Nb2MoVS8 (P-6m2) by r2SCAN+D3(BJ) -> formation energy -1.17 eV/atom
PbSnSTe (P21/m, #11) by r2SCAN meta-GGA -> volume 29.8 Å³/atom
Hf3TaS2Se6 (P2/m), sheet, 2 layers by BEEF-vdW (remark: doubtful) -> density of states within about 0.2 eV of the Fermi level 0.374 states/eV per atom
digallium tetraiodide (C2/m, #12), Si substitutional on Ga (Si_Ga), 1 in 8 by HSE06+D3(BJ) (remark: doubtful) -> substitution energy 2.06 eV
NiHfAs2, (100)-oriented film, about 10 Å thick (on the ordered crystal's own axes) by HSE06 hybrid DFT -> density of states within about 0.2 eV of the Fermi level 0.371 states/eV per atom
GdCuS2(100) slab (P21/c, #14), 12.5 Å film by DFT (PBEsol) -> mean distance to the nearest neighbour 2.358 Å, distance between the film's outermost nuclei 11.52 Å, shortest distance between two atoms 2.231 Å
SrMg2Zn2(100) slab (I4/mmm, #139), 6.6 Å film by r2SCAN+rVV10 -> density of states within about 0.2 eV of the Fermi level 0.611 states/eV per atom
BeCu2SiSe4 (I-42m), Sb substituting for Se, 1 in 16 by r2SCAN meta-GGA -> lattice constant a 5.329 Å, lattice constant c 11.27 Å, mean distance from the doped site to its 4 nearest neighbours 2.477 Å, change in volume per atom 1.498 %